r2SCAN-D4//ωB97X-D3(BJ) predicts that cleavage of the SiBr–O bond in gas-phase SiOBr (remark: not checked against measurements) has a bond dissociation energy at 0 K of 5.82 eV. r2SCAN-D4//ωB97X-D3(BJ) predicts that the gas-phase dissociation nPrOH → CH2CH2OH + CH3 (parent molecule: 1-propanol) (remark: not checked against measurements) has a bond dissociation energy at 0 K of 3.41 eV. PBE0-D3(BJ)//ωB97X-D3(BJ) predicts that the gas-phase dissociation Mg(NEtMe)(OH) → Mg(OH) + NEtMe (remark: not checked against measurements) has a bond dissociation energy at 0 K of 2.71 eV. r2SCAN-D4//ωB97X-D3(BJ) gives vapor-phase BH₂(PH₃) splitting into neutral BH₂ and PH₃ fragments (remark: not checked against measurements) a bond dissociation energy at 0 K of 1.71 eV. B2GP-PLYP-D3(BJ)//ωB97X-D3(BJ) predicts that cleavage of the AsHCl–H bond in gas-phase AsH₂Cl (remark: not checked against measurements) has a bond dissociation energy at 0 K of 2.85 eV. PBE0-D3(BJ)//ωB97X-D3(BJ) predicts that the gas-phase dissociation Cu(nacnac)(NH3) → Cu(nacnac) + NH3 (nacnac: N,N'-dimethyl-2,4-pentanediiminato) (remark: not checked against measurements) has a bond dissociation energy at 0 K of 0.74 eV. r2SCAN-D4//ωB97X-D3(BJ) predicts that cleavage of the MoOCl₂–O bond in gas-phase MoO₂Cl₂ (remark: not checked against measurements) has a bond dissociation energy at 0 K of 6.40 eV. B2GP-PLYP-D3(BJ)//ωB97X-D3(BJ) gives the gas-phase dissociation Ga(NEt2)2 → Ga(NEt2) + NEt2 (remark: not checked against measurements) a bond dissociation energy at 0 K of 1.08 eV. PBE0-D3(BJ)//ωB97X-D3(BJ) predicts that the gas-phase dissociation MeCH=NH → CH2CHNH + H (parent molecule: ethanimine) (remark: not checked against measurements) has a bond dissociation energy at 0 K of 3.73 eV. r2SCAN-D4//ωB97X-D3(BJ) gives the gas-phase dissociation tBuNHNH2 → (CH3)2CNHNH2 + CH3 (parent molecule: tert-butylhydrazine) (remark: not checked against measurements) a bond dissociation energy at 0 K of 3.01 eV. r2SCAN-D4//ωB97X-D3(BJ) gives the gas-phase dissociation RuH2(CO) → RuH2 + CO (remark: not checked against measurements) a bond dissociation energy at 0 K of 2.83 eV. CCSD(T)//ωB97X-D3(BJ) gives cleavage of the SnO–Cl bond in gas-phase SnOCl (remark: not checked against measurements) a bond dissociation energy at 0 K of 1.67 eV. r2SCAN-D4//ωB97X-D3(BJ) predicts that the gas-phase dissociation Si(CH2Ph)Cl3 → Si(CH2Ph)Cl2 + Cl (remark: not checked against measurements) has a bond dissociation energy at 0 K of 4.65 eV. PBE0-D3(BJ)//ωB97X-D3(BJ) gives vapor-phase ZnH(SH) splitting into neutral ZnH and SH fragments (remark: not checked against measurements) a bond dissociation energy at 0 K of 3.60 eV. ωB97M-V//ωB97X-D3(BJ) predicts that the gas-phase dissociation Nb(NtBu)H3 → NbH3 + NtBu (remark: not checked against measurements; unsure, as CCSD(T) disagrees; a structure keeps a stray imaginary mode) has a bond dissociation energy at 0 K of 5.77 eV. CCSD(T)//ωB97X-D3(BJ) predicts that the gas-phase dissociation HfMeF3 → HfMeF2 + F (remark: not checked against measurements) has a bond dissociation energy at 0 K of 7.14 eV. B2GP-PLYP-D3(BJ)//ωB97X-D3(BJ) gives cleavage of the GaHBr–H bond in gas-phase GaH₂Br (remark: not checked against measurements) a bond dissociation energy at 0 K of 3.21 eV. PBE0-D3(BJ)//ωB97X-D3(BJ) predicts that vapor-phase IrF₃(NH₂) splitting into neutral IrF₃ and NH₂ fragments (remark: not checked against measurements) has a bond dissociation energy at 0 K of 3.19 eV. PBE0-D3(BJ)//ωB97X-D3(BJ) predicts that the gas-phase dissociation SnCl4(OMe2) → SnCl3(OMe2) + Cl (remark: not checked against measurements) has a bond dissociation energy at 0 K of 3.36 eV. r2SCAN-D4//ωB97X-D3(BJ) predicts that the gas-phase dissociation Co(MeCp)(CO) → Co(MeCp) + CO (remark: not checked against measurements) has a bond dissociation energy at 0 K of 2.67 eV. r2SCAN-D4//ωB97X-D3(BJ) predicts that the gas-phase dissociation Ge(vinyl)3 → Ge(vinyl)2 + C2H3 (remark: not checked against measurements) has a bond dissociation energy at 0 K of 2.34 eV. ωB97M-V//ωB97X-D3(BJ) gives Zn(OSiH₃) → Zn + SiH₃O (gas phase) (remark: not checked against measurements) a bond dissociation energy at 0 K of 1.99 eV. PBE0-D3(BJ)//ωB97X-D3(BJ) predicts that the gas-phase dissociation Si(allyl)Cl3 → SiCl3 + allyl (remark: not checked against measurements) has a bond dissociation energy at 0 K of 3.12 eV. r2SCAN-D4//ωB97X-D3(BJ) predicts that the gas-phase dissociation SiH3CH2SiH2Me → SiH3CHSiH2CH3 + H (parent molecule: 1,3-disilabutane) (remark: not checked against measurements) has a bond dissociation energy at 0 K of 3.98 eV. B2GP-PLYP-D3(BJ)//ωB97X-D3(BJ) predicts that the gas-phase dissociation Al(allyl)Me2 → Al(allyl)Me + CH3 (remark: not checked against measurements) has a bond dissociation energy at 0 K of 3.36 eV. CCSD(T)//ωB97X-D3(BJ) predicts that the gas-phase dissociation BMe2(NH2) → BMe2 + NH2 (remark: not checked against measurements) has a bond dissociation energy at 0 K of 5.81 eV. PBE0-D3(BJ)//ωB97X-D3(BJ) predicts that the gas-phase dissociation PtMe3(OH) → PtMe2(OH) + CH3 (remark: not checked against measurements) has a bond dissociation energy at 0 K of 2.03 eV. PBE0-D3(BJ)//ωB97X-D3(BJ) predicts that the gas-phase dissociation CH3Cl → CH2Cl + H (remark: not checked against measurements) has a bond dissociation energy at 0 K of 4.04 eV. ωB97M-V//ωB97X-D3(BJ) predicts that vapor-phase SnCl₂(NH₃) splitting into neutral SnCl₂ and NH₃ fragments (remark: not checked against measurements) has a bond dissociation energy at 0 K of 0.91 eV. B2GP-PLYP-D3(BJ)//ωB97X-D3(BJ) gives the gas-phase dissociation ZnH(SiMe3) → Zn(SiMe3) + H (remark: not checked against measurements) a bond dissociation energy at 0 K of 3.08 eV. PBE0-D3(BJ)//ωB97X-D3(BJ) gives cleavage of the SnF–F bond in gas-phase SnF₂ (remark: not checked against measurements) a bond dissociation energy at 0 K of 5.10 eV. PBE0-D3(BJ)//ωB97X-D3(BJ) predicts that vapor-phase GaCl₂(OSiH₃) splitting into neutral GaCl₂ and SiH₃O fragments (remark: not checked against measurements) has a bond dissociation energy at 0 K of 4.19 eV.